First-principles data

crystal; system; theory; remark; result
a free-standing (100) film of 6 cation layers cut from monoclinic (P21/c) HfO2; 2×1 cell, bare; r²SCAN+rVV10; not checked against measurements; "vertical distance from cation layer 1 to cation layer 2, counted from the surface and averaged over the upper and lower faces 2.189 Å; vertical distance from cation layer 2 to cation layer 3, counted from the surface and averaged over the upper and lower faces 2.786 Å; vertical distance from cation layer 3 to cation layer 4, counted from the surface and averaged over the upper and lower faces 2.233 Å"
isolated slab with 8 metal-atom layers built from bulk ferroelectric Pca21 ZrO2 in the (101) orientation; polarized along c, with F⁻ adsorbates on the positive surface and fluorine substituted for oxygen on the negative, each at a coverage of 2 per 37 Å²; r²SCAN+rVV10; not checked against measurements; "interplanar spacing of cation planes 1 and 2, indexed from the surface the polarization points toward 1.672 Å; interplanar spacing of cation planes 2 and 3, indexed from the surface the polarization points toward 1.913 Å; interplanar spacing of cation planes 3 and 4, indexed from the surface the polarization points toward 1.718 Å; interplanar spacing of cation planes 4 and 5, indexed from the surface the polarization points toward 1.867 Å; interplanar spacing of cation planes 5 and 6, indexed from the surface the polarization points toward 1.706 Å; interplanar spacing of cation planes 6 and 7, indexed from the surface the polarization points toward 1.912 Å"
isolated slab with 8 metal-atom layers built from bulk ferroelectric Pca21 Hf0.5Zr0.5O2 in the (110) orientation; c is the polar axis, cation planes alternate between Hf and Zr, 1×2 surface unit cell, nothing adsorbed; r²SCAN+rVV10; not checked against measurements; "vertical distance from cation layer 1 to cation layer 2, counted from the surface and averaged over the upper and lower faces 1.296 Å; vertical distance from cation layer 2 to cation layer 3, counted from the surface and averaged over the upper and lower faces 2.226 Å; vertical distance from cation layer 3 to cation layer 4, counted from the surface and averaged over the upper and lower faces 1.483 Å; vertical distance from cation layer 4 to cation layer 5, counted from the surface and averaged over the upper and lower faces 2.130 Å"
a free-standing (0001) film of 8 cation layers cut from α (corundum, R-3c) Al2O3; indexed on a 4.8 × 4.8 × 13.0 Å cell, with 2 HF taken up on each face per 20 Å² cell; r²SCAN+rVV10; "not checked against measurements; sensitive to the arrangement of H"; "cation interlayer distance d_1,2, counted from the higher-vacuum-level face 2.060 Å; cation interlayer distance d_2,3, counted from the higher-vacuum-level face 2.227 Å; cation interlayer distance d_3,4, counted from the higher-vacuum-level face 2.153 Å; cation interlayer distance d_4,5, counted from the higher-vacuum-level face 2.159 Å; cation interlayer distance d_5,6, counted from the higher-vacuum-level face 2.153 Å; cation interlayer distance d_6,7, counted from the higher-vacuum-level face 2.228 Å"